With a hydrogen-like model (on r2SCAN's band mass), we obtain for the point defect Naᵢ in α-magnesium sesquicarbide (remark: a hydrogen-like estimate) a donor CTL below the CB minimum of 0.08 eV and a deepest defect level measured from the nearest band edge of 0.08 eV.